Calculated properties

Ni₃Cd₂Sn₂ [C2/m]
functional: LDA
density of states within about 0.2 eV of the Fermi level: 0.554 states/eV per atom

Ba2PdO3 [Immm], (100) surface, 7.7 Å film
functional: PBE
density of states within about 0.2 eV of the Fermi level: 0.204 states/eV per atom

(112̄0)-oriented CdAg surface [P6̄m2], film 6.0 angstroms in thickness
functional: PBEsol
remark: doubtful
density of states within about 0.2 eV of the Fermi level: 0.319 states/eV per atom

(010)-oriented PtCu₃ surface [C2/m], film 6.8 angstroms in thickness
functional: PBEsol
density of states within about 0.2 eV of the Fermi level: 0.413 states/eV per atom

(100)-oriented HfTiN surface [Cmmm], film 13.9 angstroms in thickness
functional: PBEsol
density of states within about 0.2 eV of the Fermi level: 0.601 states/eV per atom

ScNbSe₂Te₂ [Pmn2₁], ultrathin sheet, 1-layer
functional: PBE+D3(BJ)
remark: doubtful
density of states within about 0.2 eV of the Fermi level: 0.363 states/eV per atom

WMo [Imma], (001) surface, 13.3 Å film
functional: PBE
density of states within about 0.2 eV of the Fermi level: 0.680 states/eV per atom

(112̄0)-oriented δ-tungsten mononitride surface [P6̄m2], film 8.5 angstroms in thickness
functional: PBEsol
density of states within about 0.2 eV of the Fermi level: 0.534 states/eV per atom

(112̄0)-oriented RuWN₂ surface [P3m1], film 5.6 angstroms in thickness
functional: PBE
density of states within about 0.2 eV of the Fermi level: 0.653 states/eV per atom

(110)-oriented FeCoPtNi surface [P4mm], film 7.3 angstroms in thickness
functional: LDA
remark: doubtful
density of states within about 0.2 eV of the Fermi level: 1.201 states/eV per atom
largest spin moment on one atom: 2.839 μB

(110)-oriented CsCl-type RuZr surface, film 6.9 angstroms in thickness
functional: PBEsol
density of states within about 0.2 eV of the Fermi level: 0.823 states/eV per atom

(112̄0)-oriented Li₂F surface [P3̄m1], film 5.8 angstroms in thickness
functional: r2SCAN
density of states within about 0.2 eV of the Fermi level: 0.142 states/eV per atom

VO₂ (vanadium dioxide), (100)-oriented slab, ≈11 Å thick, O → S substitution at the outermost O sites
functional: PBE
density of states within about 0.2 eV of the Fermi level: 0.477 states/eV per atom
spin polarisation near the Fermi level: 56.71 %
largest spin moment on one atom: 1.208 μB

Hf₂VSe₆ [C2/m], ultrathin sheet, 2-layer
functional: PBE+D3(BJ)
density of states within about 0.2 eV of the Fermi level: 0.468 states/eV per atom
spin polarisation near the Fermi level: 79.92 %
largest spin moment on one atom: 1.214 μB

(100)-oriented LiBe₂PbGe surface [P4/nmm], film 3.9 angstroms in thickness
functional: PBE
remark: doubtful
density of states within about 0.2 eV of the Fermi level: 0.384 states/eV per atom

ScPd₅I₂ [I4/mmm], ultrathin sheet, 1-layer
functional: PBE+D3(BJ)
remark: doubtful
density of states within about 0.2 eV of the Fermi level: 0.533 states/eV per atom

(112̄0)-oriented TlIn surface [R3̄m], film 10.4 angstroms in thickness
functional: LDA (VWN)
density of states within about 0.2 eV of the Fermi level: 0.647 states/eV per atom

ReTe₂ (rhenium ditelluride) [Pa3̄], (001) slab, film 9.8 angstroms in thickness
functional: PBEsol
density of states within about 0.2 eV of the Fermi level: 0.584 states/eV per atom

(0001)-oriented dhcp aluminum surface, film 4.7 angstroms in thickness
functional: r2SCAN
remark: doubtful
density of states within about 0.2 eV of the Fermi level: 0.446 states/eV per atom

4H-Ag [P63/mmc], (0001) surface, 4.7 Å film
functional: r2SCAN
density of states within about 0.2 eV of the Fermi level: 0.282 states/eV per atom

PdNiGe2 [P21/m], (010) surface, 3.6 Å film
functional: PBE
density of states within about 0.2 eV of the Fermi level: 0.608 states/eV per atom

(110)-oriented PdNiGaAl surface [P4mm], film 6.2 angstroms in thickness
functional: PBEsol
density of states within about 0.2 eV of the Fermi level: 0.461 states/eV per atom

(001)-oriented NiFe surface [C2/m], film 12.8 angstroms in thickness
functional: r2SCAN
density of states within about 0.2 eV of the Fermi level: 0.689 states/eV per atom
spin polarisation near the Fermi level: -59.32 %
largest spin moment on one atom: 3.109 μB

Ta₂WSi₆ [C222]
functional: AM05
density of states within about 0.2 eV of the Fermi level: 0.289 states/eV per atom